Calculations on Ir2CuZn (space group P4mm) (uniaxially strained by +1.5% along [100]) with r2SCAN (remark: without LO-TO splitting) yield an ω_max(Γ) of 224 1/cm.
Calculations on NbCu5 (space group Cmmm) with MACE-MPA-0 (machine-learned potential) (remark: without LO-TO splitting) yield an ω_max(Γ) of 231 1/cm.
Calculations on NbNi3 (space group Pmmn) with PET-OMAD-S (machine-learned potential) (remark: without LO-TO splitting) yield an ω_max(Γ) of 266 1/cm.
With Stillinger-Weber (force field), we obtain for CdHgZn2Se4 (space group Cm) (remark: without LO-TO splitting) an ω_max(Γ) of 315 1/cm.
With r2SCAN, we obtain for Ga6P2As3Sb (space group P-4m2) (fixed In6P2As3Sb cell) (remark: without LO-TO splitting) an ω_max(Γ) of 282 1/cm.
Calculations on Mn5Sn (space group Cmmm) (fixed Mn5Ge cell) with PBEsol (remark: without LO-TO splitting) yield an ω_max(Γ) of 352 1/cm.
With r2SCAN+D3(BJ), we obtain for BiRhI6 (space group C2) (uniaxially strained by -1.5% along [100]) (remark: without LO-TO splitting) an ω_max(Γ) of 200 1/cm.
Calculations on silver lanthanum double molybdate (space group I-4) (P = 20 GPa) with r2SCAN (remark: without LO-TO splitting) yield an ω_max(Γ) of 912 1/cm.
With r2SCAN, we obtain for FeCd2Ag (space group P4/mmm) (remark: doubtful: the differences between the cells may be largely numerical noise or rounding; without LO-TO splitting) an ω_max(Γ) of 189 1/cm.
Calculations on Rh2In2Sn (space group P-3m1) ((0001) in-plane biaxial strain of -1.5%) with PBEsol (remark: without LO-TO splitting) yield an ω_max(Γ) of 215 1/cm.
Calculations on SrAg5 (space group P6/mmm) ((11-20) in-plane biaxial strain of +3%) with PBEsol (remark: without LO-TO splitting) yield an ω_max(Γ) of 200 1/cm.
Calculations on Ag3ScIn2Te6 (space group C2) with PBEsol (remark: without LO-TO splitting) yield an ω_max(Γ) of 233 1/cm.
Calculations on Ni2AuSn (space group Fm-3m) with r2SCAN (remark: without LO-TO splitting) yield an ω_max(Γ) of 195 1/cm.
Calculations on InGa5P6 (space group P3m1) with PET-OMat-S+D3(BJ) (machine-learned potential) (remark: without LO-TO splitting) yield an ω_max(Γ) of 388 1/cm.
With PBEsol, we obtain for SrClBr (space group R-3m) (remark: without LO-TO splitting) an ω_max(Γ) of 173 1/cm.
With PBEsol, we obtain for YMn2GeSi (space group I4mm) (remark: without LO-TO splitting) an ω_max(Γ) of 394 1/cm.
With vdW-DF-cx, we obtain for MgZn2F6 (space group P-31m) (remark: without LO-TO splitting) an ω_max(Γ) of 475 1/cm.
With PBEsol, we obtain for HfTa3P4 (space group Pm-3m) (remark: without LO-TO splitting) an ω_max(Γ) of 380 1/cm.
Calculations on alpha-NbPd3 (shear strain of +3.6% between the [110] and [001] directions) with PBEsol (remark: without LO-TO splitting) yield an ω_max(Γ) of 212 1/cm.
Calculations on La2CoGe (space group R3m) (fixed La2CoSi cell) with HSE06 (remark: without LO-TO splitting) yield an ω_max(Γ) of 235 1/cm.
With r2SCAN+D3(BJ), we obtain for GeZr4S3Se7 (space group P3m1) (fixed HfZr4S3Se7 cell) (remark: without LO-TO splitting) an ω_max(Γ) of 323 1/cm.
With PET-OMAD-S (machine-learned potential), we obtain for ordered Mg0.2Zn0.8S (space group R3m) (fixed MgCd4S5 cell) (remark: without LO-TO splitting) an ω_max(Γ) of 316 1/cm.
With r2SCAN, we obtain for Ge3Si2C3 (space group Fmm2) (remark: without LO-TO splitting) an ω_max(Γ) of 731 1/cm.
With PBEsol, we obtain for In3AsS3 (space group Cm) (uniaxially strained by +3% along [001]) (remark: without LO-TO splitting) an ω_max(Γ) of 335 1/cm.